Simulation summary

Task: estimate the PBE+D3(BJ) result for a 2D sheet of alpha-SnO (thickness of 3 layers).
Answer: IP 4.29 eV
Experimentally, SnO (P4/nmm) has an ionisation energy of 4.65 eV (film, p-type, measured in air, photoelectron spectroscopy in air).

Q: What does r2SCAN give for S_Ag⁰ in Na₃AgS₂ [Ibam] (24-atom host supercell)?
A: The net spin magnetic moment per cell is 0.999 μ_B and the highest spin moment of any atom is 0.284 μ_B.